With DFT-PBEsol, we obtain for In4GaAlP6 (Cm) an electron band mass of 0.09 m_e. Calculations on Ru2Ni (C2/m) (-1% biaxial strain in the (001) plane) with MACE-MPA-0 (machine-learned potential) yield a volume per atom of 12.8 Å3/atom. With MACE-MPA-0 (machine-learned potential), we obtain for ThB6 (Pm-3m) (-1.6% biaxial strain in the (001) plane) (remark: without LO-TO splitting) a highest optical phonon frequency at Γ of 1383 cm⁻¹. With DFT-PBE, we obtain for Ca2TiRuO6 (P4/mmm) a density ρ of 4.575 g/cm³, an avg. NN distance r_NN of 2.089 Å, an a-axis length of 3.878 Å, a unit-cell edge length c of 7.846 Å and a mean Ca-site bond distance (CN = 12) of 2.753 Å.